Simulation summary

wurtzite GaN (P63mc), Sc on Ga's site next to interstitial N, charge 0, spin 1/2, about C1 symmetry, nucleus: Ga with 4 N at 1.91 to 1.96 Å, 4.39 Å from the atom with the most spin by PBEsol on HSE06 geometries (remark: the isotropic part lacks core polarization) -> Fermi contact term for ⁶⁹Ga 16.4 MHz, ⁶⁹Ga anisotropic hyperfine parameter b (A∥ = a + 2b) 1.85 MHz
monoclinic Ga₂O₃, defect pair of O-site C and O-site Cl, charge 0, spin 1/2, on the O site with 3 Ga at a mean 1.91 Å and the O site with 4 Ga at a mean 2.01 Å, about Cs symmetry, nucleus: Ga with 4 O at 1.95 to 2.14 Å, 1 C at 1.97 Å and 1 Cl at 2.48 Å, 1.97 Å from the atom with the most spin, mean of 2 alike by PBEsol on HSE06 geometries (remark: this charge is never the stable one; the isotropic part lacks core polarization) -> Fermi contact term for ⁶⁹Ga -89.1 MHz, ⁶⁹Ga anisotropic hyperfine parameter b (A∥ = a + 2b) 4.31 MHz